* RuIr3Ga4 (space group Im-3m): r²SCAN+rVV10 (remark: doubtful: it includes the strain energy of another functional's geometry) enthalpy of mixing ΔH_mix from the Pm-3m end members IrGa and RuGa -68.20 meV per atom
* cubic Ru3IrGa4 (space group Im-3m): GGA-PBEsol (remark: doubtful) enthalpy of mixing ΔH_mix from the Pm-3m end members IrGa and RuGa -30.36 meV per atom